Task: estimate the r²SCAN+rVV10 result for Fe(110) on top of Zr3GeO8(103) (remark: this method failed a lab check: work of separation).
Answer: work of separation 2.30 J/m²

Task: estimate the r²SCAN with hybrid band edges result for amorphous B0.6P0.4O1.9 on monolayer WSe2 (remark: a learned potential made the glass; this method failed its lab check).
Answer: electron barrier 2.695 eV and hole barrier 5.42 eV

Task: estimate the r²SCAN+rVV10 result for the Cu(111)/BaF2(111) interface.
Answer: spacing 2.43 Å

Task: estimate the r²SCAN+rVV10 result for Sn(100) on LaB6(111) (calcium hexaboride structure).
Answer: work of separation 0.97 J/m², work of adhesion (at most twice the metal's surface energy) 0.97 J/m², contact angle 50 degrees and spacing 2.39 Å

Q: What does dielectric-dependent PBE0 give for 1L MoTe2 with an a-B0.6Hf0.4O1.7 overlayer (remark: a learned potential made the glass; this method failed its lab check)?
A: The calculated insulator gap is 7.887 eV.

Q: What does r²SCAN give for Sn_Ge or Sn_Si at the Ge/Si(111) interface (1.95 x 10^14 cm^-2)?
A: The energy relative to the main interface site (in place of Si, in the interior of Si) is 0.06 eV, the energy relative to the main interface site (in place of Si, in the sixth atomic layer of Si) is 0.06 eV, the energy relative to the main interface site (in place of Si, in the third atomic layer of Si) is 0.06 eV, the energy relative to the main interface site (in place of Si, in the second atomic layer of Si) is 0.07 eV, the energy relative to the main interface site (in place of Si, in the first atomic layer of Si) is 0.00 eV and the energy relative to the main interface site (in place of Ge, in the second atomic layer of Ge) is 0.07 eV.

Q: What does r²SCAN with HSE06's opening give for amorphous SiO2/predominantly crystalline HfO2 with an oxide layer of yttrium at 3.6×10¹⁴ cations/cm² (remark: a learned potential made the glass; this method failed its lab check)?
A: The calculated slab gap is 5.003 eV.

Q: What does r²SCAN+rVV10 with HSE06 band edges give for P63/mmc BaAgSb(0001) on F-43m InP(111)B?
A: The valence offset (film less substrate) is 1.09 eV and the conduction offset (film less substrate) is 0.06 eV.

Task: estimate the r²SCAN+rVV10 result for Rh(100) on top of CdSnP2(100).
Answer: shortest distance across 2.24 Å and interface dipole 0.46 eV

Task: estimate the r²SCAN+rVV10 with HSE06 band edges result for Fe(110) on TiO2(110) (brookite structure).
Answer: electron barrier 0.41 eV

Task: estimate the r²SCAN+rVV10 result for ScPd3(111) on top of Cs2O(0001) (remark: this method failed a lab check: work of separation).
Answer: work of separation 0.64 J/m²

Q: What does a dielectric-dependent hybrid+SOC give for the SrSnO3/BaxCa1−xZrO3 (x = 0.5) heterojunction, (001) orientation, at the in-plane lattice constant of Ba0.5Ca0.5ZrO3 (remark: this method failed a lab check: barrier for electrons)?
A: The electron barrier from the first layer into the second is 1.609 eV.

Task: estimate the r²SCAN+rVV10 result for NaHoS2(10-14) on top of c-BN(100).
Answer: work of separation 0.99 J/m², shortest distance across 1.90 Å and interface dipole -0.87 eV

Q: What does r²SCAN+rVV10 give for Pbca HfO2(011) on Fm-3m Au(111) (remark: this method missed its lab check)?
A: The static permittivity of the film's bulk crystal along the normal is 19.6 and the electronic permittivity of the film's bulk crystal along the normal is 4.79.

Q: What does HSE06+SOC give for the AlxGa1−xN (x = 0.9375)/AlxGa1−xN (x = 0.5) heterojunction, (0001) orientation, at the in-plane lattice constant of AlN (remark: this method failed a lab check: barrier for holes)?
A: The hole barrier from the first layer into the second is -0.426 eV.

Q: What does a dielectric-dependent hybrid+SOC give for the β-(InxGa1−x)2O3 (x = 0.125)/β-Al0.5In0.25Ga1.25O3 heterojunction, (001) orientation, at the in-plane lattice constant of β-Ga2O3 (remark: this method failed a lab check: barrier for holes)?
A: The hole barrier from the first layer into the second is -0.027 eV.

Task: estimate the r²SCAN+rVV10 result for RbLuSe2(10-11) on top of MgSiN2(100).
Answer: work of separation 0.73 J/m², shortest distance across 2.12 Å and interface dipole -0.87 eV

Q: What does r²SCAN+rVV10 with HSE06 band edges give for the TaSe2/1L arsenene junction (remark: this method failed a lab check: a barrier's change between two contacts, against spectra)?
A: The electron barrier is 1.677 eV and the hole barrier is 0.428 eV.

Q: What does r²SCAN+rVV10 give for BeTe(110) on top of CdSnP2(110)?
A: The work of separation is 1.41 J/m², the shortest distance across is 2.11 Å and the interface dipole is 0.00 eV.

Task: estimate the r²SCAN+rVV10 result for the Ag(111)/KCl(110) interface.
Answer: spacing 2.90 Å

Q: What does r²SCAN give for SiO2(amorphous)/HfO2(largely crystalline) with a layer of 75% Ac–25% Eu mixed oxide (remark: a learned potential made the glass)?
A: The threshold shift is -0.591 V, the added thickness is 3.179 Å and the energy per cation from its crystalline oxide is -0.551 eV.

Task: estimate the r²SCAN+rVV10 result for the Al(111)/MoO2(−101) interface (remark: this method failed its lab check).
Answer: work of separation 1.73 J/m², work of adhesion (at most twice the metal's surface energy) 1.73 J/m² and contact angle 47 degrees

Q: What does r²SCAN+rVV10 give for InGaAs2(100) [zincblende (110)] on top of ZnSe(110)?
A: The work of separation is 1.26 J/m², the shortest distance across is 2.41 Å and the interface dipole is -0.26 eV.

Q: What does r²SCAN+rVV10 give for LaSn3(110) on top of MgB7(010) (remark: this method failed a lab check: work of separation)?
A: The work of separation is 1.96 J/m².